DFT results

| Formula | Space group | Functional | Mean bond length at the Au site for 6-fold coordination [Å] |
|---|---|---|---|
| Cs3Au2I | C2/c, No. 15 | HSE06 | 3.774 |